Crystal, Space group, Case, Functional, Remark, Result
HF2⁻ attack on a SiH2(GeH3)-GeH3 cluster representing SiGe with Si–Ge bond rupture in aqueous medium, -, "3 added explicit waters, c(etchant) = 1 mol/L, along the associative path", ωB97M-V/C-PCM//B3LYP-D4, "this method missed its lab check; no saddle was found, so a constrained structure stands in for it", "ΔG_TS2 relative to the free reactants (Si-Ge breaking, T = 25 °C) 77.9 kJ mol⁻¹"
outward diffusion of N at the Si-terminated IrSi(011) surface, -, "axes b < a < c, 1.3 N atoms/nm², from its most stable site 2.15 to 4.3 Å deep to that up to 2.15 Å deep", r2SCAN+rVV10 + harmonic transition-state theory on rescaled rev-vdW-DF2 geometries and vibrations, "not checked against measurements; a whole plane shifted sideways, so it may depend on the slab's size", log₁₀[k(200 °C)/s⁻¹] -2.6; log₁₀[k(300 °C)/s⁻¹] 0.1; log₁₀[k(400 °C)/s⁻¹] 2.1
4H-SiC, P63mc, "B on C's site, on the quasi-cubic site of C, net spin 2 μB at charge +1 and 1 μB at charge 0", r2SCAN, one charge would lose its carrier to a band; such values missed their lab check, "reorganisation energy λ for q = +1, starting at the q = 0 equilibrium geometry 0.16 eV; Huang–Rhys factor S for relaxation in charge state +1 from the geometry of charge state 0 2.2; effective phonon frequency ħΩ for charge state +1 in the +1/0 configuration coordinate diagram 50 meV; reorganisation energy λ for q = 0, starting at the q = +1 equilibrium geometry 0.23 eV; Huang–Rhys factor S for relaxation in charge state 0 from the geometry of charge state +1 3.0; effective phonon frequency ħΩ for charge state 0 in the +1/0 configuration coordinate diagram 63 meV"
the gas-phase dissociative ionization e⁻ + InH2Me → InHMe⁺ + H + 2 e⁻, -, -, CCSD(T)//ωB97X-D3(BJ), not checked against measurements, thermochemical reaction threshold ΔE(0 K) 9.27 eV
W(110) with 0.9 F per nm² on its terrace, -, "etch step *WO + *F → WOF(g) (the W is an adatom, and takes F from the terrace), 1.13 nm² cell", RPBE//r2SCAN+rVV10, not checked against measurements; the open-shell product is less sure, overall barrier including desorption (largest rise from any state to a later one) 5.29 eV
"loss of one H atom from adsorbed CH2C(CH)CH2O to the Ru(10-15) surface, leaving CH2C(C)CH2O* and H*", -, -, r2SCAN+rVV10//rev-vdW-DF2, the same calculation in rev-vdW-DF2 missed its lab check, reaction barrier measured from the adsorbed reactant 0.11 eV
AlF2I(a) → AlF2(a) + I(a) on the Al-terminated (110) face of Al3Ti, -, -, harmonic transition-state theory on optB88-vdW//rev-vdW-DF2, the same calculation in rev-vdW-DF2 missed its lab check on barriers, "log₁₀ of the forward rate constant kf (s⁻¹) at 200 °C 9.9; log₁₀ of the forward rate constant kf (s⁻¹) at 300 °C 10.4; log₁₀ of the forward rate constant kf (s⁻¹) at 400 °C 10.8; common logarithm of the rate constant of the back reaction in s⁻¹ per site, at 300 °C and unit coverages 11.9; log10 of the reaction probability per gas-surface collision at 300 °C 0.0"
a-SiO2 slab with 4.1 surface OH per nm², -, "reaction O-[C8H11O2Si]* + Hf(NMe2)4 → O-Hf(NMe2)3* + [C8H11O2Si]NMe2 (Hf(NMe2)4 = tetrakis(dimethylamido)hafnium) at a full inhibitor layer of trimethoxy(phenyl)silane (bound by SiPh(OMe)3 + H* → SiC8H11O2* + CH4O; 2.1 per nm²), less one molecule per cell,, 1.45 nm² supercell", HSE06-D3(BJ)//r2SCAN+rVV10, "not checked against measurements; from a constrained structure, not a true saddle; one patch of a glass that a learned potential made; the reference layer relaxed to a lower form; the slab has a lower form", "transition-state level, with the zero of energy at the separated reactants 0.21 eV; energy barrier with respect to the adsorbed state 1.35 eV"
Mo(PF3)5* on Si-terminated tetragonal MoSi2(112) precovered with 15.7 Si*/nm², -, surface cell area 1.65 nm², RPBE//rev-vdW-DF2, the same calculation in rev-vdW-DF2 missed its lab check on clean surfaces; the surface itself rearranges; the layer rearranges into a lower form than its reference; the search may have missed a lower arrangement of the layer; the layer is metastable, "formation energy w.r.t. Mo(s) + HF(g) + PH3(g) + H2(g) -7.05 eV; change in adsorbate binding energy from the clean surface (positive = weakened, negative = strengthened) -1.06 eV"
clean (0001) surface of β-Si3N4, -, "surface Si atom (bonded to 3 N, and to O of the adsorbate; 0.6 Å below the adsorbate-free surface's top heavy atom) beside adsorbed atomic O, surface coverage 0.67 nm⁻²", HSE06 ΔSCF on r2SCAN+rVV10 geometries, "its lab check passed, but had no case like this; the surface is metastable, as it has a lower form; a bond of the surface opens", "Si 2p3/2 binding energy (referenced to the vacuum level of the adsorbate-free surface, calibrated to one measured line) 108.32 eV; Si 2p3/2 binding energy shift relative to the substrate peak 1.50 eV"
wurtzite ZnO, -, "interstitial O (O_i), charge +1, C1 symmetry, atom: the defect's O, with 1 O and 2 Zn as neighbours", r2SCAN, a nearby empty level may soften the modes too much, on-site force constant along the stiffest axis (all other atoms fixed) 31.6 eV/Å²; second-largest eigenvalue of the single-atom Hessian (all other atoms frozen) 11.0 eV/Å²; lowest eigenvalue of the single-atom Hessian (all other atoms frozen) 1.43 eV/Å²
gas-phase reaction TaCl4(acac) → TaCl3(acac) + Cl, -, acac: acetylacetonato, ωB97M(2)//PBE0-D3(BJ), -, reaction enthalpy for bond cleavage at 298 K 371.5 kJ mol⁻¹
isolated slab with 8 metal-atom layers built from bulk P21/c HfO2 in the (110) orientation, -, H2O coverage of 3 per 38 Å² on each side, r2SCAN+rVV10, not checked against measurements, mean effective coordination number CN_eff for cation plane 1 from the top surface and its counterpart from the bottom surface 6.6; mean effective coordination number CN_eff for cation plane 2 from the top surface and its counterpart from the bottom surface 6.8; mean effective coordination number CN_eff for cation plane 3 from the top surface and its counterpart from the bottom surface 6.7; mean effective coordination number CN_eff for cation plane 4 from the top surface and its counterpart from the bottom surface 6.8
amorphous indium zinc oxide with an atomic In:Zn ratio of 1:5, -, "Zn atom (bonded to 4 O; 2.90 Å from the defect) at an O vacancy (charge +2; the missing O was bonded to 4 Zn; nearest metals Zn at 1.7 Å, Zn at 2.1 Å, Zn at 2.9 Å, Zn at 2.9 Å and Zn at 3.0 Å)", LAK on r2SCAN geometries, such values missed their lab check; a learned potential made the glass, QCC C_Q for Zn-67 28.2 MHz
aqueous transformation of the reactants H2O2 and Zn(OH)(OGa(OH)2(H2O))(H2O)2 into the products Zn(OH)(OOH)(H2O)2 and Ga(OH)3(H2O), -, "un-ionized molecules at 1 M in pure water, without explicit solvation", LC-ωPBE-D3(BJ)/SMD//B3LYP-D4, checked against only a few measurements, reaction Gibbs energy ΔrG at 25 °C 73.0 kJ mol⁻¹
ordered InAs0.25P0.75, "P-43m, No. 215", "Al at an interstitial site (Al_i), alloy with an ordered atomic arrangement", G0W0@r2SCAN + r2SCAN+rVV10 relaxation energies, a lower state may be missing; not converged with the cell's size; not checked against measurements, charge-state transition level (2+/+) referenced to the VBM 1.07 eV